Computed values

formula & symmetry & system & theory & result \\
\hline
PtNi3SiGe3 & Pm & -0.8% biaxial strain in the (001) plane & DFT (PBEsol) & maximum distance from Ge to its first-shell neighbors 2.784 Å; lattice strain Δd/d$_{0}$ of the (001) planes 0.946 % \\
Pd$_{4}$GeSi$_{3}$ & Pm & +1.2% biaxial strain in the (001) plane & DFT (PBEsol) & maximum distance from Ge to its first-shell neighbors 2.860 Å; lattice strain Δd/d$_{0}$ of the (001) planes -1.190 % \\
SnGe$_{3}$Se$_{4}$ & Pm & +0.75% uniaxial strain along [010] & rev-vdW-DF2 & maximum distance from Ge to its first-shell neighbors 2.637 Å; average lateral strain -0.282 % \\
CaZrNi4Ge4 & C2/m & -1% biaxial strain in the (100) plane & DFT (PBEsol) & maximum distance from Ge to its first-shell neighbors 2.464 Å; lattice strain Δd/d$_{0}$ of the (100) planes 1.154 % \\